DFT results

compound	space group	case	method	remark	result	experiment
Co₆PdPt	No. 225	-	r2SCAN meta-GGA	-	total magnetic moment per atom 1.58 μB/atom	-
Li3Fe2O5	C2/m	-	r²SCAN+U	-	maximum local magnetic moment 3.94 Bohr magnetons; μ_0M_s 0.00 T; energy change from FM to the most stable non-FM ordering -12 meV per magnetic atom	-
Li₃DyS₃	No. 6	compare: mixture	LDA against the same mixture relaxed again	-	E(compound) − E(competing-phase mixture) in DFT-LDA 47 meV atom⁻¹	-
Li₂CrF₆	No. 136	-	r²SCAN+U	-	density 3.26 g/cm³; energy above the lowest-energy combination of other phases -51 meV atom⁻¹	-
LuPtIn	No. 189	-	r2SCAN meta-GGA	-	bulk elastic modulus 116 GPa	-
PbSnSeS	No. 11	-	HSE06 hybrid DFT	-	calculated band gap 0.99 eV	-
NaMgSb	No. 129	-	DFT (PBE)	-	calculated lowest direct bandgap 1.13 eV	-
LaO(OH) (lanthanum oxide hydroxide)	No. 11	-	r2SCAN meta-GGA	-	density 5.31 g/cm³; energy above the lowest-energy combination of other phases -27 meV atom⁻¹; atomisation energy per atom 5.76 eV/atom	density = 5360 kg/m³, or 5.36 g/cm³ (monoclinic)
KB₂AsO₆	No. 9	-	HSE06 hybrid DFT	-	calculated lowest direct bandgap 4.88 eV; density 3.51 g/cm³	-
ZnTiN₂ (zinc titanium nitride)	No. 26	-	r2SCAN meta-GGA	-	total magnetic moment per atom 0.00 μB/atom	-
SnF₃	No. 225	-	r2SCAN meta-GGA	-	cell volume per atom 20.6 Å³/atom	-
YCo₃Zn₂	No. 191	wavelength: 633, thickness: 10	r²SCAN, for the best-conducting or the mean polarisation	above a zero of ε1 at 3.73 eV that is too damped to count	lowest plasmon excitation energy (polarization-averaged or polarized along the best-conducting direction) 13.82 eV	-
WFe₂B₂	No. 26	-	DFT (PBE)	-	density 10.95 g/cm³; energy above the lowest-energy combination of other phases 53 meV atom⁻¹; atomisation energy per atom 6.48 eV/atom; total density of states (TDOS) at E_F 0.69 per eV per atom	-
NaAlS₂	No. 166	-	HSE06 hybrid DFT	-	formation enthalpy -1.31 eV/atom	-
As4O6	I-43m	-	HSE06+D3	-	calculated band gap 4.38 eV	As4O6 (phase not stated): band gap = 4.0 eV
PdICl	No. 18	-	rev-vdW-DF2	-	total magnetic moment per atom 0.00 μB/atom	-
Fe₄CoRh₃	No. 229	-	r2SCAN meta-GGA	-	density 9.43 g/cm³; energy above the lowest-energy combination of other phases 25 meV atom⁻¹; atomisation energy per atom 5.17 eV/atom; total density of states (TDOS) at E_F 0.80 per eV per atom	-
Li₂MnScO₄	No. 2	-	r2SCAN meta-GGA	-	density 3.92 g/cm³; energy above the lowest-energy combination of other phases 119 meV atom⁻¹; atomisation energy per atom 5.32 eV/atom	-
CsAuTe₂	No. 127	-	r²SCAN+rVV10	-	total magnetic moment per atom 0.00 μB/atom	-
rutile MnF2	P42/mnm	-	r²SCAN+U	-	net magnetisation per magnetic atom with non-collinear spins allowed 0.00 Bohr magnetons	-
K₃LuF₆	No. 14	-	r2SCAN meta-GGA	-	calculated lowest direct bandgap 6.21 eV	-
Pb₂OI₂	No. 12	-	r2SCAN meta-GGA	-	ε_elec from r2SCAN 6.17	-
CsLa3O4F2	P-3m1	-	HSE06 hybrid DFT	-	calculated band gap 4.40 eV	-
TiRuOsGe	No. 129	-	DFT (PBE)	-	formation enthalpy -0.52 eV/atom	-
Mo₂BrF₅	No. 109	-	r²SCAN+U	-	formation enthalpy -2.43 eV/atom	-
BiMnSe₂I	No. 12	-	r²SCAN+rVV10	-	maximum local magnetic moment 4.41 Bohr magnetons; μ_0M_s 0.00 T; energy change from FM to the most stable non-FM ordering -25 meV per magnetic atom	-
CaBr2	I41/amd	-	HSE06 hybrid DFT	-	calculated band gap 5.94 eV	-
AgSnF6	P-1	-	DFT (PBE)	-	density 4.28 g/cm³; energy above the lowest-energy combination of other phases -34 meV atom⁻¹; atomisation energy per atom 3.52 eV/atom	-
La₂Mn₂Br	No. 194	-	r2SCAN meta-GGA	-	maximum local magnetic moment 3.37 Bohr magnetons; μ_0M_s 0.00 T; unsigned degree of spin polarisation at E_F 0.0 %; energy change from FM to the most stable non-FM ordering -321 meV per magnetic atom	-
NaMnGe	No. 129	-	r2SCAN meta-GGA	-	energy above the lowest-energy combination of other phases -16 meV atom⁻¹; total density of states (TDOS) at E_F 0.41 per eV per atom	-
pyrite-type platinum dibismuthide	-	-	r²SCAN+rVV10	-	formation enthalpy -0.27 eV/atom	-
NaAgAl₂Se₄	No. 82	-	HSE06 hybrid DFT	-	calculated band gap 2.84 eV	-